Simulation summary

Q: What does r²SCAN give for an intermetallic Pd₂Pt(011̄1) slab [P3̄m1]?
A: The WF is 5.34 eV.

Task: estimate the r²SCAN result for BaMn2Ru4O11 [C2/c].
Answer: theoretical density 6.78 g/cm3, decomposition energy ΔEd (compound minus competing phases) 24 meV atom⁻¹, crystal binding energy relative to isolated atoms 5.25 eV per atom and DOS at the Fermi level 0.29 per eV per atom

Task: estimate the r²SCAN result for intermetallic LaRh₃ [Pm3̄m].
Answer: magnetic moment 0.00 μ_B/atom

Task: estimate the DFT (r2SCAN+U) result for SrNi₄O₈ (strontium nickel oxide) [R3̄m] (start: r²SCAN+U).
Answer: Eg (r2SCAN+U starting point of G0W0) 0.55 eV

Q: What does the study of a defect (r2SCAN, against HSE06's band edges) give for the point defect Oᵢ in HfZr₃O₈ (hafnium zirconium oxide) [I4̄2m]?
A: The defect formation energy at mid-gap under the most favorable growth conditions is 1.66 eV and the ΔEf of the interstitial (EF at mid-gap, μ of the pure element) is 0.56 eV.

Q: What does r²SCAN give for the (100) face of Y₅Au₂Si₂ (yttrium gold silicide) [Cmce]?
A: The WF is 3.97 eV.

Q: What does r²SCAN give for the (103) face of Sc₂SnO₂ (scandium tin oxide) [I4/mmm]?
A: The WF is 3.69 eV.

Task: estimate the r²SCAN result for a dilute Si impurity in cementite-type Co₃C.
Answer: dissolution energy of silicon -0.24 eV, E_sol(Si) at the solubility limit 0.72 eV and lattice volume change per dissolved silicon atom 8.4 Å³

Task: estimate the r²SCAN result for Ti₉In₃O₂ (titanium indium oxide) [C2/m].
Answer: highest magnetic moment on any atom 0.74 μ_B, spontaneous magnetization 0.00 T, absolute DOS spin polarization at EF 0.00 % and energy change from FM to the most stable non-FM ordering -23 meV per magnetic atom

Task: estimate the r2SCAN+rVV10 result for RbYZnS₃ (rubidium yttrium zinc sulfide) [Cmcm].
Answer: theoretical density 3.69 g/cm3, decomposition energy ΔEd (compound minus competing phases) 8 meV atom⁻¹ and crystal binding energy relative to isolated atoms 4.45 eV per atom

Task: estimate the r²SCAN result for MgSb4O8 [P-1].
Answer: shear modulus 36 GPa and tensile modulus 93 GPa

Q: What does HSE06 give for SrBi2O6 [P-31m]?
A: The theoretical Eg (direct) is 2.90 eV.

Q: What does r²SCAN give for KPbIO6 [P312]?
A: The formation enthalpy is -0.88 eV per atom.

Q: What does r2SCAN+rVV10 give for a Zr₃O₃N₂(100) slab [Cmcm]?
A: The E_surf is 1.37 J/m2.

Task: estimate the a learned potential, Reuss's bound at 300 K, on a structure that the potential relaxed and DFT didn't result for intermetallic Ca₃TlBi₂ [Immm].
Answer: MLFF Reuss bound on the bulk modulus at T = 300 K 36.5 GPa

Task: estimate the a search for surface states (r2SCAN) result for 4H-Ge (remark: may differ on a face or cut of like energy).
Answer: theoretical part of the energy gap Eg taken up by surface states 0.25 eV